monoclinic HfO2 [P21/c], C on O's site, on the O site with 4 Hf neighbours at a mean 2.20 Å, net spin 1 μB at charge -1 and 0 μB at charge -2 by r²SCAN (remark: one charge is never the lowest (negative U); such barriers missed their lab check, and real ones can be far lower) → classical electron capture barrier at charge -1 from the configuration coordinate diagram 0.54 eV, ΔEb for e⁻ capture (Marcus), initial charge state -1 0.54 eV
4H-carborundum, chlorine–vacancy complex (ClC–VC), hexagonal–hexagonal C site pair, spin magnetic moment per defect of 1 μB at charge 0 and 0 μB at charge -1 by r²SCAN (remark: from an extrapolated curve; such barriers missed their lab check, and real ones can be far lower) → height of the crossing point above the initial-state minimum in the configuration coordinate diagram, hole capture at q = -1 1.80 eV